We ran transition-state theory on HSE06-D3(BJ)//r2SCAN+rVV10 on the reaction O-H* + HfCp2Cl2 → O-Hf(C5H5)Cl2* + CpH (HfCp2Cl2 = dichlorobis(cyclopentadienyl)hafnium) at a full inhibitor layer of (dimethylamino)trimethylsilane (bound by SiMe3(NMe2) + H* → SiC3H9* + C2H7N; 2.8 per nm²) on amorphous SiO₂ film surface with an areal OH density of 4.1/nm² (at a gas pressure of 10 Pa, in a 1.45 nm² simulation cell) (remark: not checked against measurements; a higher saddle may lie on the way; a spectator ligand has slipped on or left its metal; one patch of a glass that a learned potential made; the slab has a lower form; with estimated vibrations) and found that its base-10 logarithm of the per-site net rate in s⁻¹ at 150 °C, assuming no competing reactions is -43.7, its base-10 logarithm of the per-site net rate in s⁻¹ at 250 °C, assuming no competing reactions is -35.9 and its base-10 logarithm of the per-site net rate in s⁻¹ at 350 °C, assuming no competing reactions is -30.7.